SrCaIr2O6 (Amm2) was studied in PBEsol (remark: doubtful: it includes the strain energy of another functional's geometry), where its excess enthalpy over a mechanical mixture of Cmcm CaIrO3 and Cmcm SrIrO3 equals 3.650 meV atom⁻¹.